Calculated properties

Formula  Symmetry  Case  Method  Remark  Result  observed
monoclinic Ta2O5  C2/m, No. 12  under 6 GPa pressure  DFT-r2SCAN  -  absorption edge at α = 10 μm⁻¹ 3.731 eV; R at 589 nm 16.11 %; n at 589 nm 2.341; imaginary part of the refractive index at 589 nm 0.000; n at 193 nm 2.057; imaginary part of the refractive index at 193 nm 1.147  Ta2O5 (phase not stated) at ambient pressure: refractive index = 2.28 (at 400 nm)
orthorhombic TiNbRh6In4  Cmmm, No. 65  -  DFT-HSE06  -  electronic density of states near the Fermi level (within about 0.4 eV) 0.447 states/eV per atom  -
tetragonal Mn3Pd  P-4m2, No. 115  -  MACE-MPA-0 (machine-learned potential)  doubtful  volume 13.7 Å^3/atom  -
tetragonal Sr2CrTaO6  P4/mcc, No. 124  -  DFT-r2SCAN  not the ground state  magnetic moment per atom 0.30 μB per atom  -
MnSnNi6  P4/mmm  -  MACE-MPA-0 (machine-learned potential)  -  volume 12.1 Å^3/atom  -
orthorhombic Lu2RhCuGe4  Amm2, No. 38  -  DFT-r2SCAN  -  length of lattice vector a 4.266 Å; unit-cell edge length b 3.958 Å; c-axis length 17.17 Å; mass per unit volume 9.242 g/cm³; average nearest-neighbor distance ⟨dNN⟩ 2.535 Å; distance from lutetium to the closest atom in its first coordination shell 3.010 Å  -
hexagonal AgCu5  P-62m, No. 189  -  EAM (force field)  -  bulk modulus B 116 GPa  -
trigonal Li14MnCuO9  P3, No. 143  biaxially strained by +2% in the (0001) plane  DFT-r2SCAN  doubtful: the cells may be in different spin or electronic states, so their differences needn't come from the stated change  electronic density of states near the Fermi level (within about 0.4 eV) 0.203 states/eV per atom; spin polarization ratio near the Fermi energy 18.08 %; maximum atom-resolved spin moment 3.754 Bohr magnetons; elastic strain energy 0.375 meV per atom  -
rhombohedral COS  R3m, No. 160  under 2 GPa pressure  HSE06+D3  -  length of lattice vector a 5.821 Å; c-axis length 5.661 Å; mass per unit volume 1.801 g/cm³; average nearest-neighbor distance ⟨dNN⟩ 1.289 Å; distance from sulfur to the closest atom in its first coordination shell 1.543 Å; largest S–ligand distance in the first coordination shell 1.543 Å  COS (F0_2, R3m) at ambient pressure: a = 6.21, c = 5.87 Å (below 135 K)
hexagonal Ni3In  P63/mmc, No. 194  ferromagnetic configuration  OFR2  -  electronic density of states near the Fermi level (within about 0.2 eV) 0.956 states/eV per atom; spin polarization ratio near the Fermi energy -55.90 %; maximum atom-resolved spin moment 0.229 Bohr magnetons  -
rhombohedral SrAsH  R3m, No. 160  +1.5% biaxial (0001) strain at constant perpendicular cell length  DFT-r2SCAN  -  electron effective mass 0.39 m0  -
tetragonal Ti2Fe3Al  P4/mmm, No. 123  +2% strain applied along the [001] axis  WC  -  volume 12.3 Å^3/atom  -
TiMo2S6  Cm  -  rev-vdW-DF2  -  electronic density of states near the Fermi level (within about 0.2 eV) 0.416 states/eV per atom  -
trigonal Ca2MnI6  P-31m, No. 162  -  rev-vdW-DF2  without LO-TO splitting  ω_max(Γ) 200 cm⁻¹  -
rhombohedral Y3Pd2Al7  R-3m, No. 166  -  rMS-RPBEl  -  electronic density of states near the Fermi level (within about 0.4 eV) 0.470 states/eV per atom  -
rhombohedral CoSc2O  R-3m, No. 166  -3% strain applied along the [0001] axis  DFT-HSE06  -  volume 13.3 Å^3/atom  -